r2SCAN meta-GGA predicts that a Bi substitutional on Si (site 2 of 5) in rhombohedral Si5CGe4 (R3m, No. 160) (1 in 15) has a mean density of states in a window of roughly ±0.4 eV centred on E_F of 0.115 states/eV per atom. DFT (PBE) predicts that B substituting for C in rock-salt TaC (Fm-3m) (1 in 16) has a mean density of states in a window of roughly ±0.4 eV centred on E_F of 0.316 states/eV per atom.